Calculated properties

- amorphous oxide with a metal composition of In:Ga:Zn = 10:1:1, In atom (bonded to 5 O; 3.42 Å from the defect) at interstitial H (charge +1; as a hydroxyl; nearest metals Ga at 2.4 Å, In at 2.6 Å, In at 2.9 Å, In at 3.1 Å and In at 3.3 Å): LAK on r2SCAN geometries (remark: such values missed their lab check, which had only other elements; a learned potential made the glass; includes a lasting rearrangement of the glass) C_Q(¹¹⁵In) 292 MHz
- amorphous oxide with a metal composition of In:Ga:Zn = 4:2:3, In atom (bonded to 6 O; 2.98 Å from the defect) at interstitial H (charge -1; as a hydroxyl; nearest metals Ga at 2.4 Å, Zn at 2.5 Å, Ga at 2.8 Å, Ga at 2.9 Å and In at 3.0 Å): LAK on r2SCAN geometries (remark: such values missed their lab check, which had only other elements; a learned potential made the glass; it may ionize in a larger cell; metals trap two of the electrons, and in HSE06 such forms are almost never as stable as charge +1; includes a lasting rearrangement of the glass) C_Q(¹¹⁵In) -178 MHz
- amorphous InGaZnO4 cooled from the melt at 270 K/ps, In atom (bonded to 6 O; 3.06 Å from the defect) at interstitial H (charge -1; as H on metal; nearest metals Zn at 1.6 Å, In at 1.9 Å, Zn at 2.9 Å, In at 3.1 Å and Ga at 3.2 Å): DFT-r2SCAN (remark: such values missed their lab check, which had only other elements; a learned potential made the glass; usually not the lowest form at this charge) C_Q(¹¹⁵In) -141 MHz, η (EFG) 0.75
- amorphous In-Ga-Zn oxide (In:Ga:Zn = 3:1:2), In atom (neighbours O at 2.10, 2.12, 2.17 and 2.33 Å; H at 1.85 Å; nearest metal In at 3.04 Å; 1.85 Å from the defect) at an O vacancy holding one H (charge +1; as H on metal; the missing O was bonded to 1 In and 3 Zn; nearest metals Zn at 2.0 Å, In at 2.1 Å, Zn at 2.4 Å, Zn at 2.5 Å and Zn at 3.4 Å): LAK on r2SCAN geometries (remark: such values missed their lab check, which had only other elements; a learned potential made the glass) C_Q(¹¹⁵In) 187 MHz, η (EFG) 0.46
- amorphous In-Ga-Zn oxide (In:Ga:Zn = 3:1:1), In atom (bonded to 5 O; 3.12 Å from the defect) at interstitial H (charge +1; as a hydroxyl; nearest metals In at 2.5 Å, In at 2.8 Å, In at 2.9 Å, In at 3.1 Å and In at 3.1 Å): DFT-r2SCAN (remark: such values missed their lab check, which had only other elements; a learned potential made the glass) C_Q(¹¹⁵In) 189 MHz, η (EFG) 0.84
- amorphous oxide with a metal composition of In:Ga:Zn = 2:1:1, In atom (neighbours O at 2.03, 2.06, 2.23, 2.29, 2.31 and 2.35 Å; nearest metal Zn at 2.99 Å; 2.68 Å from the defect) at interstitial H (charge +1; as a hydroxyl; nearest metals In at 2.7 Å, In at 2.7 Å, In at 2.8 Å, In at 3.2 Å and Ga at 3.4 Å): HSE06 on r2SCAN geometries (remark: such values missed their lab check, which had only other elements; a learned potential made the glass) C_Q(¹¹⁵In) -282 MHz, η (EFG) 0.85
- amorphous In2O3, In atom (bonded to 5 O; 3.38 Å from the defect) at interstitial H (charge -1; as H on metal; nearest metals In at 2.0 Å, In at 2.0 Å, In at 2.6 Å, In at 2.8 Å and In at 3.4 Å): LAK on r2SCAN geometries (remark: such values missed their lab check, which had only other elements; a learned potential made the glass; usually not the lowest form at this charge) C_Q(¹¹⁵In) 308 MHz
- amorphous oxide with a metal composition of In:Ga:Zn = 4:1:1, In atom (neighbours O at 2.12, 2.15, 2.15 and 2.26 Å; H at 1.79 Å; nearest metal Ga at 3.08 Å; 1.79 Å from the defect) at an O vacancy holding one H (charge +1; as H on metal; the missing O was bonded to 4 In; nearest metals In at 2.0 Å, In at 2.3 Å, In at 2.6 Å, In at 2.6 Å and In at 3.5 Å): LAK on r2SCAN geometries (remark: such values missed their lab check, which had only other elements; a learned potential made the glass) C_Q(¹¹⁵In) 385 MHz, η (EFG) 0.68
- amorphous In-Zn oxide (In:Zn = 1:1), In atom (bonded to 6 O; 2.73 Å from the defect) at an O vacancy holding one H (charge -1; as H on metal; the missing O was bonded to 2 In and 1 Zn; nearest metals In at 1.6 Å, In at 1.8 Å, Zn at 2.3 Å, In at 3.2 Å and In at 3.3 Å): LAK on r2SCAN geometries (remark: such values missed their lab check, which had only other elements; a learned potential made the glass; the structure isn't a minimum in HSE06; it may ionize in a larger cell; metals trap two of the electrons, and in HSE06 such forms are almost never as stable as charge +1) C_Q(¹¹⁵In) 100 MHz
- In-Ga-O in the amorphous phase (In:Ga at. ratio 1:1), In atom (bonded to 6 O at 2.08 to 2.35 Å), quenched structure 4, no defects: DFT-r2SCAN (remark: such values missed their lab check, which had only other elements; a learned potential made the glass; the sign means little, as η is near 1) C_Q(¹¹⁵In) -162 MHz, η (EFG) 0.96
- amorphous oxide with a metal composition of In:Ga:Zn = 5:1:6, In atom (bonded to 5 O at 2.06 to 2.22 Å), quenched structure 1, no defects: DFT-r2SCAN (remark: such values missed their lab check, which had only other elements; a learned potential made the glass) C_Q(¹¹⁵In) -238 MHz, η (EFG) 0.54
- amorphous oxide with a metal composition of In:Ga:Zn = 2:2:1, In atom (bonded to 6 O; 3.92 Å from the defect) at interstitial H (charge -1; as H on metal; nearest metals Zn at 1.9 Å, In at 1.9 Å, In at 2.1 Å, In at 3.2 Å and In at 3.3 Å): DFT-r2SCAN (remark: such values missed their lab check, which had only other elements; a learned potential made the glass; usually not the lowest form at this charge) C_Q(¹¹⁵In) -219 MHz, η (EFG) 0.31
- amorphous oxide with a metal composition of In:Ga:Zn = 5:1:3, In atom (bonded to 6 O; 3.66 Å from the defect) at interstitial H (charge -1; as H on metal; nearest metals In at 1.8 Å, In at 2.1 Å, Zn at 2.3 Å, In at 3.2 Å and In at 3.3 Å): DFT-r2SCAN (remark: such values missed their lab check, which had only other elements; a learned potential made the glass; usually not the lowest form at this charge; includes a lasting rearrangement of the glass; the sign means little, as η is near 1) C_Q(¹¹⁵In) 181 MHz, η (EFG) 0.94
- In-Ga-O in the amorphous phase (In:Ga at. ratio 3:1), In atom (bonded to 6 O; 3.68 Å from the defect) at an O vacancy holding one H (charge +1; as H on metal; the missing O was bonded to 3 In; nearest metals In at 2.0 Å, In at 2.1 Å, In at 2.2 Å, In at 3.7 Å and In at 3.7 Å): LAK on r2SCAN geometries (remark: such values missed their lab check, which had only other elements; a learned potential made the glass) C_Q(¹¹⁵In) -245 MHz
- In-Zn-O in the amorphous phase (In:Zn at. ratio 2:1), In atom (bonded to 6 O at 2.10 to 2.22 Å), quenched structure 1, no defects: HSE06 on r2SCAN geometries (remark: such values missed their lab check, which had only other elements; a learned potential made the glass) C_Q(¹¹⁵In) -113 MHz
- In-Zn-O in the amorphous phase (In:Zn at. ratio 5:1), In atom (with a share of the trapped electrons; neighbours O at 2.11, 2.16, 2.25, 2.34 and 2.62 Å; nearest metal In at 2.98 Å; 2.4 Å from the defect) at an O vacancy (charge 0; the missing O was bonded to 4 In; nearest metals In at 2.0 Å, In at 2.1 Å, In at 2.3 Å, In at 2.4 Å and In at 3.5 Å): HSE06 on r2SCAN geometries (remark: such values missed their lab check, which had only other elements; a learned potential made the glass; it may ionize in a larger cell) C_Q(¹¹⁵In) 311 MHz, η (EFG) 0.38
- amorphous oxide with a metal composition of In:Ga:Zn = 3:2:1, In atom (bonded to 5 O; 3.71 Å from the defect) at an O vacancy (charge 0; the missing O was bonded to 2 In and 1 Ga; nearest metals In at 1.7 Å, In at 1.8 Å, Ga at 2.4 Å, In at 3.0 Å and Ga at 3.4 Å): LAK on r2SCAN geometries (remark: such values missed their lab check, which had only other elements; a learned potential made the glass) C_Q(¹¹⁵In) -278 MHz
- In-Ga-O in the amorphous phase (In:Ga at. ratio 2:1), In atom (with a share of the trapped electrons; neighbours O at 2.14, 2.16, 2.23 and 2.24 Å; nearest metal In at 2.90 Å; 1.81 Å from the defect) at an O vacancy (charge 0; the missing O was bonded to 2 In and 1 Ga; nearest metals In at 1.5 Å, In at 1.8 Å, Ga at 1.9 Å, Ga at 3.5 Å and In at 3.6 Å): HSE06 on r2SCAN geometries (remark: such values missed their lab check, which had only other elements; a learned potential made the glass) C_Q(¹¹⁵In) 290 MHz, η (EFG) 0.40